Compound & Symmetry & Case & Theory & Remark & Calculated band-gap energy [eV] & observed \\
\hline
hexagonal NiFeGe & - & +2.4% isotropic strain within the (11$\bar{2}$0) plane & TPSS & - & 0.00 & - \\
Sc$_2$MgGeO$_6$ & P2$_1$/c & pressurized to 15 GPa & HSE & - & 6.59 & - \\
ZrReS4 & P-6m2 & +1% biaxial strain in the (0001) plane & r2SCAN+SOC & - & 0.00 & - \\
Sn$_2$CoMn & Fm$\bar{3}$m & -2.4% isotropic strain within the (111) plane & LDA & not the ground state & 0.00 & - \\
SnGeSb$_2$Te$_5$ & Cm & +2% isotropic strain within the (010) plane & HSE & - & 0.00 & - \\
Mo$_3$W$_2$HfN$_6$ & P$\bar{3}$m1 & pressurized to 2 GPa & GGA-PBE & - & 0.00 & - \\
SnTiSrBaO$_6$ & I$\bar{4}$ & - & r2SCAN+rVV10 & - & 3.58 & - \\
PtZrS$_2$Se$_2$ & - & nanosheet, uniaxial strain ε$_{yy}$ = +3%, y in-plane and ⊥ shortest lattice vector & TPSS & - & 0.64 & - \\
Ta2NbC3 & P-6m2 & -3% uniaxial strain along [0001] & r²SCAN & - & 0.00 & - \\
BaTiO$_3$ (barium metatitanate) & Amm2 & ε$_{biax}$ = +2.4% in the (001) plane, all other strains zero & PBE0 & - & 4.43 & BaTiO3 (P4mm): band gap 3.3 eV (n-type) \\
AlScYN$_3$ & Imm2 & - & GGA-PBEsol & - & 0.48 & - \\
Ge3N4 & I-43d & - & PBE+rVV10L & - & 1.68 & - \\
VNb2TaO8 & Pm & +2.25% shear strain between [010] and [100] & GGA-PBEsol & - & 0.00 & - \\
Pb2BiTaO6 & P4/mmm & at 12 GPa & revTPSS & - & 0.00 & - \\
VNbTa$_2$O$_{10}$ & Pmm2 & - & r²SCAN & - & 1.26 & - \\
hexagonal WSi2 & P6222 & -2% biaxial strain in the (11-20) plane & r2SCAN+rVV10 & doubtful: the gap is so narrow that the bands may be crossed or inverted & 0.07 & WSi2 (hexagonal, P6222): band gap 0.4 eV (film, from temperature dependence of resistivity, resistivity versus temperature) \\
ordered Hf$_{0.25}$Ti$_{0.75}$O$_2$ & Cm & sheared by +6.75% between the [100] and [010] axes & HSE & - & 4.48 & - \\
ordered SnS$_{1.5}$Se$_{0.5}$ & Pmc2$_1$ & +2.4% strain applied along the [010] axis & HSE06@PBE & - & 1.24 & - \\
stannite SnHgCu$_2$Se$_4$ & I$\bar{4}$2m & +1.5% strain applied along the [001] axis & GGA-PBEsol & - & 0.00 & unstrained SnHgCu2Se4 (tetragonal, I-42m): band gap 0.17 eV \\
PdPtRb$_4$C$_4$ & P$\bar{3}$m1 & +1.5% isotropic strain within the (0001) plane & GGA-PBEsol & - & 1.23 & - \\
ZrHfCN & P3m1 & -1.2% strain applied along the [1$\bar{1}$00] axis & GGA-PBEsol & - & 0.00 & - \\
Cd4SSeTe2 & P3m1 & -2% uniaxial strain along [0001] & GGA-PBEsol & - & 0.18 & - \\
AlScLa$_2$O$_6$ & P4/mmm & pressurized to 2.5 GPa & HSE03 & - & 4.10 & - \\
Pt$_3$PdSi$_4$ & I4mm & - & GGA-PBE & - & 0.00 & - \\